Computed values

1. Sr5CaAg4Zn2 in C2/m: DFT (r2SCAN) density of states within about 0.4 eV of the Fermi level 0.730 states/eV per atom, highest zone-centre vibration of the computed cell 153.7 cm⁻¹, energy of mixing from Ca3Ag2Zn and Sr3Ag2Zn in the Cmmm structure 8.290 meV/atom
2. ZrNbGe in I4/mmm: HLE17 density of states within about 0.4 eV of the Fermi level 0.595 states/eV per atom